| Formula | Space group | System | Functional | Remark | Result |
|---|---|---|---|---|---|
| Co3RuNi4Si4 | Pm | - | MACE-MPA-0 (machine-learned potential) | - | transverse speed of sound in a polycrystal 2.884 km/s; elastic Debye temperature 431.2 K |
| Fe4Co(0 1 0) surface | Fmmm | slab thickness = 5.9 Å | optB88-vdW | - | density of states within about 0.2 eV of the Fermi level 1.014 states/eV per atom; spin polarisation near the Fermi level -40.58 %; largest spin moment on one atom 2.723 μB |
| GeAl2O4 | Ama2 | Cd(Al) defect, 1 in every 12 substituted | HSE | - | lattice constant a 8.176 Å; lattice constant b 9.690 Å; lattice constant c 4.994 Å; mean distance from the doped site to its 4 nearest neighbours 2.160 Å; change in volume per atom 1.986 % |
| spinel ZnGa2O4 | - | - | BLYP | doubtful: it includes the strain energy of another functional's geometry | energy of formation -1.86 eV per atom |
| CsAgSiAs2 | C2/m | neutral Ag vacancy, 30-atom cell | DD-RSH-CAM | - | calculated widest gap near the Fermi level 0.873 eV; largest spin moment on one atom 0.145 μB |
| TaMo3C2N2 | P-6m2 | - | PET-OMAD-S (machine-learned potential) | - | lowest optical phonon at the zone centre (negative if imaginary) 110.3 cm⁻¹ |
| AuBi(1 1 0) surface | Fm-3m | slab thickness = 10.3 Å | HISS+SOC | - | calculated band gap 0.00 eV |
| ScAg5 | P4/mmm | Cd substituting for Ag (next to 10 Ag), 1 in 20 | HSE | - | substitution energy -0.36 eV |